{"compound": "monoclinic gallium oxide", "system": "(V_Ga + H_i) complex, on Ga bonded to 4 O at 1.84 Å on average, magnetization 1 μB per cell at charge +1 and 2 μB per cell at charge 0, not the lowest-energy form at charge +1", "method": "DD-r2SCAN", "remark": "may be a broken-symmetry spin state; one charge is never the lowest (negative U); the spin is unsure; the host also self-traps holes; such values missed their lab check", "classical (Franck-Condon) emission energy for radiative hole capture at charge 0 [eV]": 0.39, "vertical photoionisation energy for hole release from charge state +1 [eV]": 3.18}